Simulation summary

compound & functional & result \\
\hline
substitutional Au on the S site in freestanding 1T-HfS$_{2}$ monolayer & r2SCAN+rVV10 & stable charge state at midgap Fermi level 1 e \\
Fe adatom on free-standing monolayer 2H-WS$_{2}$ & HSE06 hybrid DFT & stable charge state at midgap Fermi level 1 e; q$_{max}$ (stable charge states) 1 e; most negative thermodynamically stable charge 0.00 e \\
Ni adatom on free-standing monolayer black phosphorus & r2SCAN+rVV10 & stable charge state at midgap Fermi level 0.00 e \\
substitutional Nb on the Zr site in freestanding 1T-ZrS$_{2}$ monolayer & dielectric-dependent range-separated hybrid r2SCAN & stable charge state at midgap Fermi level 1 e; q$_{max}$ (stable charge states) 1 e; most negative thermodynamically stable charge -2 e \\
S_Te in free-standing monolayer 2H-MoTe$_{2}$ & dielectric-dependent range-separated hybrid r2SCAN & stable charge state at midgap Fermi level 0.00 e; single stable charge state 0.00 e \\
Al_Mo in free-standing monolayer 2H-MoS$_{2}$ & dielectric-dependent range-separated hybrid r2SCAN & stable charge state at midgap Fermi level 0.00 e; q$_{max}$ (stable charge states) 1 e; most negative thermodynamically stable charge -2 e \\
Pt_ad on free-standing ML β-As & rev-vdW-DF2 & stable charge state at midgap Fermi level 0.00 e \\
Pd_W in free-standing monolayer 2H-WSe$_{2}$ & HSE06 hybrid DFT & stable charge state at midgap Fermi level 0.00 e; q$_{max}$ (stable charge states) 1 e; most negative thermodynamically stable charge -1 e \\